Simulation summary

Sn2PtS4Se2 (Cm), sheet, 1 layer / rev-vdW-DF2 / theoretical smallest direct gap: 1.481 eV
monoclinic NaTaOCl4 (C2/m), sheet, layer number N = 1 / rev-vdW-DF2 / theoretical smallest direct gap: 2.858 eV
tetragonal SrCoRuGe2 (I-4m2), (100) facet, 8.2 Å slab / HSE06 / theoretical smallest direct gap: 0.459 eV
tetragonal Na2CdSiSe4 (I-42m) / LDA / theoretical smallest direct gap: 1.929 eV
monoclinic Sb6SSe3Te5 (Cm), sheet, N = 2 layers / HISS / theoretical smallest direct gap: 0.853 eV
monoclinic Cs5H4Br (C2/m), (110) facet, 13.0 Å slab / HSE06 / theoretical smallest direct gap: 2.917 eV
InAl3P2Sb2 (P3m1), (11-20) surface, 10.4 Å film / HISS+SOC / theoretical smallest direct gap: 1.879 eV
trigonal SbTeCl (P3m1) / LDA (VWN) / theoretical smallest direct gap: 0.882 eV